First-principles data

According to HSE06, Al1 Pd3 (space group R-3m, rhombohedral) has a calculated band gap of 0.0 eV.
At the r2SCAN level, Ga2 Mg1 Ti1 (space group P4/mmm, tetragonal) (-0.8% uniaxial strain along [001]) shows a calculated band gap of 0.0 eV.
At the PBEsol level, Br1 Cl5 Mn1 Tl2 (space group I4mm, tetragonal) (on the lattice of Cs2MnCl5Br) shows a net magnetic moment of 0.3 μB/atom.
According to MS-B86bl, Ge2 Pb1 Si7 (space group R3m, rhombohedral) (remark: doubtful: it includes the strain energy of another functional's geometry) has a formation energy of 0.2 eV/atom.